Computed values

- TiGe2 [P6222, No. 180]: PET-MAD-S 1.6 (machine-learned potential) (remark: without LO-TO splitting) highest Γ-point phonon frequency 285 cm-1
- Mg8Ir2MnCu [P422, No. 89]: LAK (remark: not the ground state; doubtful: it includes the strain energy of another functional's geometry) formation energy referenced to the I422 phases of Mg4IrCu and Mg4IrMn -6.618 meV/atom